First-principles data

Compound; Space group; System; Functional; Remark; Result
iridium; Fm-3m, cubic; random substitution of iridium by chlorine, c = 2.9/100 per lattice site; PBEsol; -; "typical distance from Cl to the nearest Cl 4.46 Å; typical distance from Cl to the nearest Ir 2.36 Å; typical distance from Ir to the nearest Ir 2.68 Å"
bare AlN(10-10) surface; -; "reaction SiH4(g) → SiH3* + H* (dissociative adsorption; SiH3 goes to the Al atom and H to the N atom) at two top atoms that face each other across a trough (bare Al and bare N), 1.23 nm² supercell"; r2SCAN+rVV10; this method missed its lab check on barriers; "activation barrier (from the adsorbed state) 0.57 eV; transition-state energy (relative to the separated reactants) 0.02 eV; reverse barrier 1.60 eV"
Zr(NMe2)4 adsorbed on a free monolayer of WSe2; -; associative (non-dissociative) adsorption at 0.66 nm⁻²; r2SCAN+rVV10; -; "net Bader charge on the adsorbate 0.01 e; vacuum level shift on adsorption -0.17 eV"
a-TiSi2O6; -; one CO2 molecule, at the minimum-energy site of one simulation cell, centre 2.98 Å from the closest atom of the guest-free glass, closest contact O···Ti = 2.88 Å; rev-vdW-DF2 on r2SCAN+rVV10 geometries; "not checked against measurements; a learned potential made the glass; for the intact gas, which may also react with the glass"; solution energy (from the free gas, negative if bound) -0.42 eV
a free-standing (001) film of 6 cation layers cut from polar orthorhombic (Pca21) ZrO2; -; polar axis c, 1×2 cell, with 2 × (OH⁻ added on the positive face and H⁺ added on the negative face), doped with 2 Sm for Zr and 1 O vacancy per 53 Å² cell, dopants in the outermost cation layer at the polarization's negative face; PBEsol on r2SCAN+rVV10 geometries; "not checked against measurements; sensitive to the arrangement of H"; change on doping in the vacuum-level step (polarization's positive face minus polarization's negative face) -0.10 eV
an O vacancy near the interface of SiO2 on the polar faces of Al0.25Ga0.75N; -; 1.1 Å into the amorphous SiO2 from interface 2, the N face, (000-1), of Al0.25Ga0.75N against SiO2, total charge 0, reaction: Si-Si + H2 → Si-H + H-Si; HISS; "one path at one site in one model; not checked against measurements"; "forward barrier 2.63 eV; reverse barrier 2.07 eV; reaction energy (final less initial state) 0.57 eV"
the reaction Al(CH3)BrCl* → Al(CH3)Br* + Cl* on Al-terminated D023-ZrAl3(110); -; -; optB88-vdW//rev-vdW-DF2; the same calculation in rev-vdW-DF2 missed its lab check; "activation barrier from the adsorbed reactant 0.15 eV; energy of the transition state relative to the gas-phase reactant -1.82 eV"
the reaction Al(acac)(CH3)2* → Al(CH3)2* + acac* on Mo(321); -; acac: acetylacetonate; r2SCAN+rVV10//rev-vdW-DF2; the same calculation in rev-vdW-DF2 missed its lab check; "activation barrier from the adsorbed reactant 0.06 eV; energy of the transition state relative to the gas-phase reactant -4.06 eV"